Simulation summary

Al3Ge2PdY3 (No. 189) was studied in r2SCAN meta-GGA, where its imaginary part of the interband dielectric function at 0.5 eV equals 38, its imaginary part of the interband dielectric function at 0.75 eV equals 11, its imaginary part of the interband dielectric function at 1 eV equals 13, its imaginary part of the interband dielectric function at 1.25 eV equals 23, its imaginary part of the interband dielectric function at 1.5 eV equals 23 and its imaginary part of the interband dielectric function at 2 eV equals 21.

Y2InS (R3m) was studied in r2SCAN+rVV10, where its imaginary part of the interband dielectric function at 0.5 eV equals 49, its imaginary part of the interband dielectric function at 0.75 eV equals 29, its imaginary part of the interband dielectric function at 1 eV equals 14, its imaginary part of the interband dielectric function at 1.25 eV equals 20, its imaginary part of the interband dielectric function at 1.5 eV equals 19 and its imaginary part of the interband dielectric function at 2 eV equals 16.

Within r2SCAN meta-GGA, RhZr (No. 62) is found to have an imaginary part of the interband dielectric function at 3 eV of 19 and an imaginary part of the interband dielectric function at 5 eV of 14.

Within r2SCAN+rVV10, SrFeC (P4/nmm) is found to have an imaginary part of the interband dielectric function at 3 eV of 5.3 and an imaginary part of the interband dielectric function at 5 eV of 5.4.

Within r2SCAN meta-GGA, Cu3SiY2 (No. 69) is found to have an imaginary part of the interband dielectric function at 0.5 eV of 71, an imaginary part of the interband dielectric function at 0.75 eV of 57, an imaginary part of the interband dielectric function at 1 eV of 39, an imaginary part of the interband dielectric function at 1.25 eV of 32, an imaginary part of the interband dielectric function at 1.5 eV of 22 and an imaginary part of the interband dielectric function at 2 eV of 11.

Within r2SCAN meta-GGA, As2CoZr6 (No. 189) is found to have an imaginary part of the interband dielectric function at 0.5 eV of 61, an imaginary part of the interband dielectric function at 0.75 eV of 41, an imaginary part of the interband dielectric function at 1 eV of 28, an imaginary part of the interband dielectric function at 1.25 eV of 35, an imaginary part of the interband dielectric function at 1.5 eV of 34 and an imaginary part of the interband dielectric function at 2 eV of 20.

NbCoRu (P63/mmc) was studied in r2SCAN meta-GGA, where its imaginary part of the interband dielectric function at 0.5 eV equals 44, its imaginary part of the interband dielectric function at 0.75 eV equals 35, its imaginary part of the interband dielectric function at 1 eV equals 34, its imaginary part of the interband dielectric function at 1.25 eV equals 29, its imaginary part of the interband dielectric function at 1.5 eV equals 36 and its imaginary part of the interband dielectric function at 2 eV equals 40.

Within r2SCAN meta-GGA, AuBaSi (No. 198) is found to have an imaginary part of the interband dielectric function at 3 eV of 20 and an imaginary part of the interband dielectric function at 5 eV of 5.6.